Formula; Symmetry; Method; Density of states within about 0.2 eV of the Fermi level [states/eV per atom]; Spin polarisation near the Fermi level [%]; Largest spin moment on one atom [μB]
Pd₇Co; Fm-3m, #225; TM; 1.491; -59.25; 2.210